Calculated properties

At the r2SCAN+rVV10 level, Pm-3m CoGa(111) on I222 Ag2BaSnSe4(010) (remark: this method failed a lab check: work of separation) shows an ideal work of separation (W_sep) of 1.91 J m⁻².